Crystal & System & Method & Remark & EB(As 3d5/2) (adsorbate-free surface E_vac = 0, calibrated to one experimental line) [eV] \\
\hline
bare, unpassivated (110) InAs & surface As atom (bonded to 3 In, and to Al of the adsorbate; 0.2 Å below the adsorbate-free surface's top heavy atom; one of 2 alike) beside the adsorbed product of the step AlMe3 → AlMe2* + Me*, surface coverage 0.64 nm⁻² & PBEsol ΔSCF on r2SCAN+rVV10 geometries & its lab check passed, but had no case like this; its calibration, in a metal, may not carry over; the product may have lower forms & 45.42 \\